Calculated properties

crystal, case, theory, remark, energy of mixing from Sb3GaSe4Te2 and Sb3GaS4Te2 as such sheets [meV/atom]
GaS2Sb3Se2Te2, 2D slab, PET-MAD-S 1.6 (machine-learned potential), doubtful: the cell and its end members may not have kept one structure, 10.75